DFT results

With PBE, we obtain for WVO4 (P21/c) (spins ferromagnetic) a net moment of 0.4 μB/atom.
Calculations on rock-salt CrN (Fm-3m) with PBE (remark: not the ground state) yield a net moment of 1.0 μB/atom.
Calculations on Ba2 O6 Ti1 V1 (P4/mmm, no. 123) (+3% axial strain along [001] at fixed cross-section) with r2SCAN yield a net moment of 0.1 μB/atom.
With PBEsol, we obtain for Mn2NAs (P-6m2) a net moment of 0.5 μB/atom.
With PBE, we obtain for Mg3Mn3In2 (C2) a net moment of 0.0 μB/atom.
Calculations on a sheet of CoVS2Br2 (+2.25% biaxial strain in its plane) with RPBE yield a net moment of 0.3 μB/atom.
With PBEsol, we obtain for Co6 Ge5 Si1 Ti1 (P6mm, no. 183) a net moment of 0.0 μB/atom.
With PBE, we obtain for Fe2AuNi (P2/m) a net moment of 1.5 μB/atom.
Calculations on Na2 O3 V1 (Cmc21, no. 36) (in the Na2SiO3 lattice) with PBE yield a net moment of 0.2 μB/atom.
Calculations on Co4 Cu1 Ni3 (Pmmm, no. 47) (under an applied pressure of 4 GPa) with PBE yield a net moment of 1.1 μB/atom.
With rev-vdW-DF2, we obtain for Co1 La1 O2 S1 (Pmm2, no. 25) a net moment of 0.0 μB/atom.
With PBEsol, we obtain for MnFeAgGe (F-43m) a net moment of 1.3 μB/atom.